Crystal & System & Theory & Remark & Result \\
\hline
Mg-substituted wurtzite ZnO (25% cation-site substitution) & stress-free, single Zn₃₆Mg₁₂O₄₈ special quasirandom structure, lowest-barrier path found without constraints for polarization reversal in 48 formula units & r2SCAN+rVV10 & not checked against measurements & ferroelectric switching barrier 61.8 meV per formula unit \\
wurtzite GaN with a Sc cation site fraction of 16.7% and every dopant column along c fully occupied & stress-free conditions, Ga₄₀Sc₈N₄₈ computational cell, 48 formula units reversing polarization by the lowest-barrier unconstrained path located & r2SCAN+rVV10 & not checked against measurements & ferroelectric switching barrier 101.3 meV per formula unit \\
polar orthorhombic (Pca21) Hf0.5Zr0.5O2 with In on 6.25% of the cation sites and Ta on 6.25% of the cation sites & stress-free, one quasi-random Hf14Zr14In2Ta2O64 cell, uniform polarization reversal with oxygen crossing the cation planes, through Pbcm & r2SCAN+rVV10 & not checked against measurements & ferroelectric switching barrier 144.2 meV per formula unit; ΔE between final and initial polarization states, E_final − E_initial, with dopants kept on their original sites 0.7 meV per formula unit; half the switched polarization along c 67.7 μC/cm2 \\
Hf₀.₅Zr₀.₅O₂ (polar orthorhombic, Pca2_1) co-doped with La on 6.25% and Y on 6.25% of cation sites, with charge-compensating vacancies on 3.12% of the O sublattice & zero stress, single Hf₁₄Zr₁₄La₂Y₂O₆₂ SQS, homogeneous polarization switching via Pbcm, O ions crossing the cation planes & PBEsol & not checked against measurements & ferroelectric switching barrier 156.6 meV per formula unit; ΔE between final and initial polarization states, E_final − E_initial, with dopants kept on their original sites 33.8 meV per formula unit; half the switched polarization along c 70.5 μC/cm2 \\
polar orthorhombic (Pca21) HfO2 with V on 6.25% of the cation sites and N on 3.12% of the anion sites & stress-free, one quasi-random Hf30V2O62N2 cell, lowest unconstrained path found for polarization reversal in 32 formula units & HSE06 on r2SCAN+rVV10 geometries & not checked against measurements; the saddle is unconfirmed & ferroelectric switching barrier 27.6 meV per formula unit \\
polar orthorhombic (Pca21) HfO2 with Zr on 75% of the cation sites, with the dopants filling adjacent cation planes in turn, normal to the polar phase's a axis & stress-free, Zr24Hf8O64 cell, uniform polarization reversal with the polar and spacer layers swapping roles & r²SCAN & not checked against measurements; another path to the same state is lower & ferroelectric switching barrier 74.6 meV per formula unit \\
Er-substituted polar orthorhombic HfO₂ with Er on 12.5% of cation sites and 3.12% of the O sites vacant to compensate it & 0 GPa, one Hf₂₈Er₄O₆₂ quasirandom supercell, spatially uniform +P to −P switching, tetragonal pathway & r2SCAN+rVV10 & not checked against measurements & ferroelectric switching barrier 39.7 meV per formula unit; ΔE between final and initial polarization states, E_final − E_initial, with dopants kept on their original sites 34.8 meV per formula unit; half the switched polarization along c 38.0 μC/cm2 \\
polar orthorhombic (Pca21) Hf0.5Zr0.5O2 with Ca on 3.12% of the cation sites and compensating vacancies on 1.56% of the O sites & (111) film at -2% biaxial strain, one quasi-random Zr16Hf15CaO63 cell, uniform polarization reversal through the tetragonal structure & r²SCAN & not checked against measurements; the tetragonal structure is distorted & ferroelectric switching barrier 46.4 meV per formula unit; ΔE between final and initial polarization states, E_final − E_initial, with dopants kept on their original sites 24.0 meV per formula unit; half the switched polarization along c 50.3 μC/cm2 \\
polar orthorhombic (Pca21) Hf0.5Zr0.5O2 with Gd on 3.12% of the cation sites, Ga on 3.12% of the cation sites and compensating vacancies on 1.56% of the O sites & stress-free, one quasi-random Hf15Zr15GdGaO63 cell, uniform polarization reversal through the tetragonal structure & PBEsol & not checked against measurements & ferroelectric switching barrier 41.8 meV per formula unit; ΔE between final and initial polarization states, E_final − E_initial, with dopants kept on their original sites 19.7 meV per formula unit; half the switched polarization along c 48.3 μC/cm2 \\
Mg-substituted polar orthorhombic Hf₀.₅Zr₀.₅O₂ with Mg on 3.12% of cation sites and 1.56% of the O sites vacant to compensate it & 0 GPa, one Zr₁₆Hf₁₅MgO₆₃ quasirandom supercell, spatially uniform +P to −P switching, tetragonal pathway & PBEsol & not checked against measurements & ferroelectric switching barrier 45.9 meV per formula unit; ΔE between final and initial polarization states, E_final − E_initial, with dopants kept on their original sites 9.3 meV per formula unit; half the switched polarization along c 50.3 μC/cm2 \\
wurtzite AlN doped with Hf (12.5% of cation sites), charge-compensated by cation vacancies (4.17% of cation sites) & 0 GPa, one Al₄₀Hf₆N₄₈ quasirandom supercell, spatially uniform +P to −P switching through P6_3/mmc & r²SCAN & not checked against measurements & ferroelectric switching barrier 148.2 meV per formula unit; ΔE between final and initial polarization states, E_final − E_initial, with dopants kept on their original sites 3.5 meV per formula unit; half the switched polarization along c 118.4 μC/cm2 \\
Y-substituted wurtzite Al₀.₇₅Sc₀.₂₅N (16.7% cation-site substitution) & Al₂₈Sc₁₂Y₈N₄₈ SQS (one configuration), (0001) film strained biaxially by -2%, homogeneous +P to -P or reverse switching through the layered hexagonal structure & PBEsol & not checked against measurements & ferroelectric switching barrier 303.8 meV per formula unit; ΔE between final and initial polarization states, E_final − E_initial, with dopants kept on their original sites -2.9 meV per formula unit \\